First-principles data

crystal  space group  system  theory  remark  result
cubic Y2O3  Ia-3  Si on Y's site, charge +1, on the Y site with 6 O at 2.25 to 2.33 Å, atom: Y with 6 O at 2.20 to 2.68 Å, 4.0 Å from the defect  r2SCAN  -  ground-state q<sub>Bader</sub>(Y) 2.19 e; defect-induced change in the Bader charge on yttrium -0.01 e
Rh  Fm-3m  Y on Rh's site at the top of the slip by 1/6[11-2] on (111)  r2SCAN  -  Bader charge of Y at the site nearest the fault plane 1.59 e; nearest-neighbour distance of Y at the site closest to the fault plane 2.705 Å; net atomic charge of Y from Bader analysis, far from the fault 1.58 e; distance between Y and its closest neighboring atom, far from the fault 2.744 Å; relaxation volume Ω<sub>rel</sub> in the bulk-like region distant from the fault 9.4 Å^3
additional yttrium atom in the amorphous Si<sub>3</sub>N<sub>4</sub> matrix  -  charge +1, mean over cells  r2SCAN  a learned potential made the glass  Bader charge of Y at the migration saddle point 2.02 e; total magnetisation at the diffusion saddle point 0 Bohr magnetons; closest-atom distance from Y in the transition-state configuration for migration 2.10 Å; deformation energy of the glass at the diffusion transition state 9.27 eV
one yttrium atom on an unsupported, defect-free monolayer of 1T-TiS<sub>2</sub>  -  where it lands  r²SCAN+rVV10  -  Bader charge on the Y atom 1.89 e; shortest yttrium–sulfur distance 2.46 Å; shortest yttrium–titanium distance 3.56 Å
single Y atom on suspended monolayer h-BN with a six-atom nanopore (one ring missing), 6 rim atoms each saturated by one H  -  where it lands  r²SCAN+rVV10  -  Bader charge on the Y atom 0.98 e; Hirshfeld spin moment of Y 0.87 Bohr magnetons; N↑ − N↓ 1 Bohr magnetons; shortest yttrium–hydrogen distance 2.19 Å; shortest yttrium–nitrogen distance 2.41 Å; shortest yttrium–boron distance 2.61 Å
gallium nitride  #186  Y_Ga at the (11-20) prismatic stacking fault, with a shift of 1/2[1-101], charge 0  r2SCAN  -  Bader charge of Y at the site nearest the fault plane 2.02 e; nearest-neighbour distance of Y at the site closest to the fault plane 2.18 Å; net atomic charge of Y from Bader analysis, far from the fault 2.00 e; distance between Y and its closest neighboring atom, far from the fault 2.181 Å; relaxation volume Ω<sub>rel</sub> in the bulk-like region distant from the fault 11.5 Å^3
yttrium in place of an tantalum atom in amorphous Ta<sub>4</sub>N<sub>5</sub>  -  mean over sites  r2SCAN  a learned potential made the glass  Bader charge on the Y atom 1.88 e; volume of the Bader basin of Y 12.9 Å^3; Y magnetic moment 0.0 Bohr magnetons; d<sub>NN</sub> of Y 2.21 Å
an extra Y atom in amorphous WN  -  relaxed from the largest voids, mean over sites  r2SCAN  a learned potential made the glass  Q<sub>B</sub>(Y), relaxed site 1.94 e; Bader atomic volume of Y in the relaxed resting position 12.5 Å^3; local moment on the Y atom at its resting site 0.0 Bohr magnetons; first-neighbour distance of the Y atom at its local energy minimum 2.25 Å
copper  #225  Y replacing Cu at the coherent twin interface with (111) twin plane  r2SCAN  -  Bader charge of Y at the site nearest the fault plane 1.52 e; nearest-neighbour distance of Y at the site closest to the fault plane 2.659 Å; net atomic charge of Y from Bader analysis, far from the fault 1.51 e; distance between Y and its closest neighboring atom, far from the fault 2.656 Å; relaxation volume Ω<sub>rel</sub> in the bulk-like region distant from the fault 16.7 Å^3
one Y atom on defect-free freestanding single-layer 1H-NbS<sub>2</sub>  -  where it lands  rev-vdW-DF2  -  Bader charge on the Y atom 1.77 e; Hirshfeld spin moment of Y 0.00 Bohr magnetons; N↑ − N↓ 0 Bohr magnetons; shortest yttrium–sulfur distance 2.47 Å; shortest yttrium–niobium distance 3.51 Å
one Y atom on free-standing monolayer 1H-WS2 with one W vacancy  -  where it lands  r²SCAN+rVV10  -  Bader charge on the Y atom 1.87 e; Hirshfeld spin moment of Y 0.02 Bohr magnetons; N↑ − N↓ 1 Bohr magnetons; shortest yttrium–sulfur distance 2.46 Å
molybdenum  #229  substitutional Y on the Mo site at the maximum of the generalized stacking fault energy (GSFE) curve for 1/2[11-1] slip on the (112) plane  r2SCAN  -  Bader charge of Y at the site nearest the fault plane 1.31 e; nearest-neighbour distance of Y at the site closest to the fault plane 2.818 Å; net atomic charge of Y from Bader analysis, far from the fault 1.23 e; distance between Y and its closest neighboring atom, far from the fault 2.805 Å; relaxation volume Ω<sub>rel</sub> in the bulk-like region distant from the fault 7.6 Å^3
tantalum  #229  substitutional Y on the Ta site at the maximum of the generalized stacking fault energy (GSFE) curve for 1/2[1-11] slip on the (110) plane  r2SCAN  -  Bader charge of Y at the site nearest the fault plane 1.17 e; nearest-neighbour distance of Y at the site closest to the fault plane 2.929 Å; net atomic charge of Y from Bader analysis, far from the fault 1.17 e; distance between Y and its closest neighboring atom, far from the fault 2.97 Å; relaxation volume Ω<sub>rel</sub> in the bulk-like region distant from the fault 8.4 Å^3
one Y adatom on free-standing monolayer 1T-PtSe<sub>2</sub> with one Pt vacancy  -  where it lands from below  r²SCAN+rVV10  the atom pulls one of the sheet's from its place  Bader charge on the Y atom 1.77 e; Hirshfeld spin moment of Y 0.04 Bohr magnetons; N↑ − N↓ 1 Bohr magnetons; shortest yttrium–platinum distance 2.60 Å; shortest yttrium–selenium distance 2.87 Å
aluminum nitride  #186  Y_Al at the (11-20) prismatic stacking fault, with a shift of 1/2[1-101], charge 0  r2SCAN  -  Bader charge of Y at the site nearest the fault plane 2.00 e; nearest-neighbour distance of Y at the site closest to the fault plane 2.16 Å; net atomic charge of Y from Bader analysis, far from the fault 1.97 e; distance between Y and its closest neighboring atom, far from the fault 2.16 Å; relaxation volume Ω<sub>rel</sub> in the bulk-like region distant from the fault 12.9 Å^3